Simulation summary

[TM] AgAuHf (space group No. 129): density of states within about 0.2 eV of the Fermi level = 0.479 states/eV per atom
[r²SCAN] VBa2S4 (space group No. 139), (0 0 1) slab, 15.6 Å thin film: surface energy = 0.34 J/m2
[PBEsol] V4Zr3HfC6N2 (space group No. 6): formation energy = -0.92 eV/atom
[r²SCAN] RbBS2 (space group No. 167), (10-10) slab, 7.6 Å thin film: electron affinity = 1.64 eV
[PBEsol+SOC] Rh2Sr2GeSi (space group No. 99): density of states within about 0.4 eV of the Fermi level = 0.522 states/eV per atom
[WC] Bi2InY (space group No. 123): density of states within about 0.2 eV of the Fermi level = 0.546 states/eV per atom, mean Fermi velocity = 6.729 10⁵ m/s
[r²SCAN] ZnRh9W2 (space group No. 123), Li_Zn, 1 of 4 replaced: substitution energy = 0.56 eV
[optPBE-vdW] NiCoFe (space group No. 123), (1 1 0) slab, 3.5 Å thin film: net magnetic moment = 1.80 μB/atom
[PBEsol] YLa4Mg5 (space group No. 123) (remark: without LO-TO splitting): highest zone-center phonon frequency = 214 cm-1
[r²SCAN] Y6P2SbAs3 (space group No. 8): density = 5.233 g/cm³, mean distance to the nearest neighbour = 2.885 Å, lattice constant a = 21.49 Å, lattice constant b = 4.121 Å, lattice constant c = 7.156 Å, β of the conventional cell = 109.4 °
[r²SCAN] Be4Si4SbNAs6 (space group No. 1): volume = 18.0 Å³/atom
[PBEsol] ZnPt3Ca2Si4 (space group No. 115), neutral V_Si (site 3 of 3), 40 atoms per supercell, pure elements as reference: formation energy = 1.81 eV
[PBEsol+SOC] CoAgF4 (space group No. 65) (remark: not the ground state): largest spin moment on one atom = 2.993 μB, largest orbital moment on one atom, in size = 0.145 μB
[WC] ordered Mg0.25Cd0.75S (space group No. 156), Au_Cd (site 1 of 3), 1 of 12 replaced (remark: doubtful: the moment doesn't fit the electron count, so bands are partly filled on this k-mesh): net spin moment of the cell = 0.556 μB, largest spin moment on one atom = 0.155 μB
[HSE06+D3(BJ)] GaIn7Se7S (space group No. 6), neutral V_Se (site 2 of 7), 32 atoms per supercell, pure elements as reference (remark: doubtful: it includes the strain energy of another functional's geometry): formation energy = 2.91 eV
[PBEsol+D3(BJ)] Al4Ba (space group No. 139): density of states within about 0.4 eV of the Fermi level = 0.285 states/eV per atom